DFT results

We ran r²SCAN+U on Li4NiTiO6 in C2 and found that its volume is 8 Å³ per atom.
We ran r²SCAN+rVV10 on InVTe3 in P2_1/m and found that its volume is 29 Å³ per atom.
We ran r²SCAN on ScNi4Rh in F-43m and found that its volume is 12 Å³ per atom.
When Fe2RhPt6 in C2/m is calculated with r²SCAN, the volume is 15 Å³ per atom.
When NiAu2InO6 in C2/c is calculated with r²SCAN+U, the volume is 12 Å³ per atom.
When CaRuIrSi2 in I-4m2 is calculated with r²SCAN, the volume is 17 Å³ per atom.
When Ag3InF8 in P1 is calculated with r²SCAN, the volume is 17 Å³ per atom.
When MnNpI6 in P-31m is calculated with r²SCAN+U+rVV10, the volume is 41 Å³ per atom.